DFT results

When Cs₂Sc(HPO₃)₂Cl (P-3, #147) is calculated with r2SCAN meta-GGA, the formation energy per atom is -2.32 eV per atom. We ran r2SCAN meta-GGA on johachidolite CaAlB₃O₇ and found that its κL along a at 300 K (BTE, r2SCAN) is 8.86 W/m-K, its BTE-calculated b-direction phonon thermal conductivity κph at 300 K in r2SCAN is 10.96 W/m-K, its c-axis lattice thermal conductivity at 300 K from the Boltzmann transport equation with r2SCAN is 10.46 W/m-K, its thermal-conductivity-weighted median phonon mean free path at 300 K from r2SCAN BTE calculations is 21.7 nm, its average lattice thermal conductivity κL at 300 K without isotope scattering (Boltzmann transport equation, r2SCAN) is 10.24 W/m-K and its four-phonon contribution to the total scattering rate of heat-carrying phonons at 300 K (BTE, r2SCAN) is 11.1 %. We ran Boltzmann equation in r²SCAN on CoCrO₃ (R-3, #148) (temperature: 300) (remark: without scattering by spins) and found that its orientation-averaged phonon thermal conductivity at 300 K from r²SCAN Boltzmann transport calculations is 59.46 W/m-K, its κ_lat along the lowest-conductivity axis (T = 300 K, r²SCAN) is 56.0 W/m-K and its max/min LTC anisotropy at 300 K (DFT-r2SCAN + BTE) is 1.18. When RaGeO3 (P212121) is calculated with r2SCAN meta-GGA, the mass per unit volume is 6.34 g/cm³, the energy relative to competing phases is 5 meV atom⁻¹ and the cohesive energy is 5.20 eV per atom. When Ca4InPb3 (Im-3m) is calculated with r2SCAN meta-GGA, the hyperbolic bandwidth is 0.00 eV, the chroma C* is 24, the lightness index L* is 84, the a* value is 3, the CIE 1976 colour parameter b* is 24 and the minimum plasma frequency over polarization directions is 6.48 eV. We ran r²SCAN+U on the (110) surface of NiGeO3 (C2/c) and found that its E_surf is 1.02 J/m². When Mg2NbO2F3 (Pm) is calculated with r2SCAN meta-GGA, the modulus of rigidity is 54.5 GPa and the E is 134 GPa. We ran r2SCAN meta-GGA on BiAs (Pnma, #62) and found that its magnetic moment per atom is 0.00 μB/atom. Experiment gives Fe3Co (phase not stated) a saturation moment per atom of 2.5 μB (approximate peak value of Fe-Co alloys near this composition). When D03 Fe₃Co is calculated with r2SCAN meta-GGA, the magnetic moment per atom is 2.43 μB/atom. When MgMnF₆ (R-3, #148) (temperature: 300) is calculated with Boltzmann equation in r²SCAN+U, the mean relative phonon linewidth at 300 K (BTE, r2SCAN+U) is 2.00 % and the wave-like tunneling fraction of the lattice thermal conductivity at 300 K from the Boltzmann transport equation with r2SCAN+U is 4.04 %. When LiCoPd₂ (P-6m2, #187) is calculated with r2SCAN meta-GGA, the max. atomic moment is 2.13 Bohr magnetons, the spontaneous magnetization is 0.49 T and the abs(P(EF)) is 55 %. We ran r2SCAN meta-GGA on Sr₂Pb (Pnma, #62) and found that its magnetic moment per atom is 0.00 μB/atom. We ran linear response in r²SCAN on Ti4N3 (P2/c) and found that its electron-phonon coupling parameter λel-ph is 0.39. We ran r2SCAN meta-GGA on Cu₃₇Ga₉Si₆(11-20) (R3m, #160) and found that its E_surf is 1.24 J/m². When YAcO₃ (Pnma, #62) is calculated with PBE0, the theoretical smallest direct gap is 6.73 eV, the theoretical fundamental gap including spin–orbit effects is 6.54 eV, the mass per unit volume is 7.61 g/cm³ and the energy relative to competing phases is -2 meV atom⁻¹. We ran r²SCAN+rVV10, at 0 K, by one route on Ge₅P₁₂Se₅ (Pm, #6) and found that its spontaneous electric polarisation (Ps) is 40.2 μC/cm2. We ran r²SCAN+rVV10 on Fr₄SF₂ (Cmmm, #65) and found that its formation energy per atom is -2.02 eV per atom. When the (331) surface of Y6Al2BC (Fm-3m) is calculated with r2SCAN meta-GGA, the E_surf is 1.33 J/m². We ran r2SCAN meta-GGA on the (-111) surface of CuSeF (P-1) and found that its E_surf is 0.37 J/m². When YThSbAs (R3m, #160) (spin-orbit: if heavy) is calculated with the bands' velocities (r²SCAN, with PBEsol's spin-orbit correction), the ħω_p (r²SCAN) is 3.82 eV. When α-Zn3(PO4)2 (C2/c) is calculated with r2SCAN meta-GGA, the theoretical energy band gap is 4.18 eV. When Hf6Sn3SiO20 (P2/c) is calculated with HSE06 hybrid DFT, the theoretical smallest direct gap is 5.64 eV, the mass per unit volume is 8.49 g/cm³ and the energy relative to competing phases is 78 meV atom⁻¹. When Ge₂ON₂ (Cmc2₁, #36) (temperature: 300) is calculated with HSE06 hybrid DFT, the largest principal value of the lattice thermal conductivity tensor at 300 K (HSE06, phonon BTE) is 50.65 W/m-K, the HSE06-BTE average κ_lat at 300 K with no isotope scattering is 45.11 W/m-K, the four-phonon scattering fraction for heat-carrying phonons at 300 K (BTE, HSE06) is 8.0 %, the κ-weighted median phonon MFP (HSE06, BTE, 300 K) is 243.2 nm, the lattice contribution to the a-axis thermal conductivity at 300 K (HSE06 + BTE) is 31.92 W/m-K and the lattice thermal conductivity along the b axis at 300 K from the Boltzmann transport equation with HSE06 is 46.29 W/m-K. We ran r²SCAN+U+rVV10 on normal spinel Mg₂TiO₄ and found that its mean atomic volume is 10.5 Å³/atom.